Calculated properties

1. Y2LaMg2 (No. 63), (001) slab, 8.2 Å slab: DFT (r2SCAN) density of electronic states g(E) within roughly 0.2 eV on either side of the Fermi level 1.269 states/eV per atom